Simulation summary

MACE-MPA-0 (machine-learned potential) gives intermetallic Ni$_2$PtMn [Pmmm] an E$_{form}$ of -0.13 eV/atom.
r2SCAN gives vanadium digermanide [P6$_2$22] an E$_{form}$ of -0.13 eV/atom.
PBEsol predicts that Ti$_2$Pt$_6$B (titanium platinum boride) [Fm$\bar{3}$m] has an E$_{form}$ of -0.59 eV/atom.
PBEsol gives KIrO$_2$ (potassium iridium oxide) [P$\bar{3}$m1] an E$_{form}$ of -0.88 eV/atom.
r²SCAN+D3(BJ) gives Hf$_4$Pd$_4$BiSb$_3$ (hafnium palladium bismuth antimonide) [Fmm2] an E$_{form}$ of -0.47 eV/atom.
PET-MAD-S 1.6 (machine-learned potential) predicts that RbCsAg2Te2 [P-3m1] has an E$_{form}$ of -0.80 eV/atom.
SevenNet-l3i5 (machine-learned potential) predicts that BaSeCl [C2/m] has an E$_{form}$ of -1.96 eV/atom.
TM gives MgPb$_2$Sn$_2$Te$_5$ (magnesium lead tin telluride) [R3m] an E$_{form}$ of -0.43 eV/atom.
r²SCAN+SOC predicts that Zr2WTi2C5 [R-3m] (remark: doubtful: it includes the strain energy of another functional's geometry) has an E$_{form}$ of -0.80 eV/atom.
LDA predicts that Ca3MgC4N8 [R-3m] (remark: doubtful: it includes the strain energy of another functional's geometry) has an E$_{form}$ of -0.98 eV/atom.
PET-OMAD-S (machine-learned potential) gives Be$_2$Zn$_3$S$_4$Te [R3m] an E$_{form}$ of -0.74 eV/atom.
r²SCAN+rVV10 predicts that CdSn$_3$Zn$_2$O$_6$ (cadmium tin zinc oxide) [Cmm2] has an E$_{form}$ of -1.25 eV/atom.